DFT results

crystal & space group & case & theory & remark & result \\
\hline
K$_{2}$NaP & #216 & - & PBEsol & - & frequency of the lowest Γ-point optical mode (negative values denote imaginary frequencies) 100.7 cm-1; birefringence n$_{∥}$ − n$_{⊥}$ relative to the optic axis 0.000 \\
Zr4In2BO & P-3m1 & - & HSE06 & - & theoretical electronic band gap 0.00 eV \\
Cs$_{2}$H$_{6}$Sn & #164 & - & r2SCAN+SOC & - & E$_{f}$ -0.10 eV atom⁻¹ \\
O$_{3}$TiV & #161 & - & PBEsol & not the ground state; doubtful & highest Γ-point phonon frequency of the simulation cell 578.3 cm-1; E$_{mix}$ (ref. V$_{2}$O$_{3}$ and Ti$_{2}$O$_{3}$, both R$\bar{3}$c) 0.532 meV/atom \\
Ti6Nb3NiPd2 & Cmmm & +2.25% shear strain between [100] and [001] & PET-OMat-S (machine-learned potential) & - & frequency of the lowest Γ-point optical mode (negative values denote imaginary frequencies) 64.89 cm-1 \\
Ba4PoTe3 & Pm-3m & +2.4% biaxial strain in the (001) plane & PET-MAD-S 1.6 (machine-learned potential) & - & volume 46.0 Å³/atom \\
CFO$_{3}$RbSr & #187 & +2% biaxial strain in the (10-10) plane & HSE06 & - & theoretical electronic band gap 5.85 eV \\
BrClHfSe$_{2}$ & #1 & - & LDA & - & theoretical electronic band gap 1.24 eV \\
VMoO2 & R-3m & - & PBEsol+SOC & - & density of states within about 0.2 eV of the Fermi energy 0.640 states/eV per atom \\
Lu2CuO4 & Cmce & on the lattice of La2CuO4 & r2SCAN & without LO-TO splitting & maximum zone-center phonon frequency (no LO-TO splitting) 557 cm-1 \\
AuZnZr$_{2}$ & #65 & - & HSE03 & - & frequency of the lowest Γ-point optical mode (negative values denote imaginary frequencies) 80.87 cm-1 \\
N$_{4}$Sc$_{3}$Ti & #65 & - & MS1 & - & density of states within about 0.2 eV of the Fermi energy 0.178 states/eV per atom \\
Ba2LuTaO6 & Fm-3m & - & PBEsol & doubtful: two programs disagree under PBEsol & frequency of the lowest Γ-point optical mode (negative values denote imaginary frequencies) -71.85 cm-1 \\
cesium lead bromide & #63 & - & B3LYP & - & theoretical electronic band gap 4.18 eV \\
FeGa$_{2}$Si & #194 & on the lattice of FeAl2Si & r2SCAN-L & - & theoretical electronic band gap 0.00 eV \\
HfSnTe₆Zr & P3m1 & - & rVV10 & - & volume 32.3 Å³/atom \\
LiRbNa2S2 & P4mm & - & r2SCAN & - & E$_{f}$ -1.16 eV atom⁻¹ \\
As$_{2}$Be$_{3}$PRbZn & #25 & - & HSE06 & - & theoretical direct band gap 1.098 eV; m$_{h}$* (harmonic average over directions) 0.292 m0 \\
CaGa$_{3}$ & #221 & - & LDA & - & E$_{f}$ -0.39 eV atom⁻¹ \\
Ag$_{2}$ScY & #225 & - & PET-OMat-S (machine-learned potential) & - & shear modulus (VRH average) 20.06 GPa; Hill-averaged Young's modulus 54.76 GPa; C11 84.11 GPa; C12 59.17 GPa; C44 27.59 GPa; VRH Poisson's ratio 0.365 \\
Ag$_{3}$Ge & #221 & - & LDA & - & incompressibility 123 GPa \\
CsKCdO2 & C2/m & - & MACE-MPA-0 (machine-learned potential) & - & E$_{f}$ -1.19 eV atom⁻¹ \\
C$_{2}$Cs$_{2}$MgO$_{6}$ & #166 & - & LDA & - & theoretical direct band gap 2.864 eV \\
BaO$_{3}$Ta & #221 & on the lattice of BaScO3 & LDA+SOC & - & density of states within about 0.2 eV of the Fermi energy 0.235 states/eV per atom \\